Simulation summary

We ran DFT-LDA on wurtzite HgS (P63mc) and found that its formation energy is -0.46 eV per atom. In the lab, HgS (cinnabar, P3121) shows a formation enthalpy of -13.9 kcal/mol, or -0.301 eV/atom (298 K).
We ran rVV10 on CH₇In₃O (P1̄) and found that its formation energy is 0.21 eV per atom.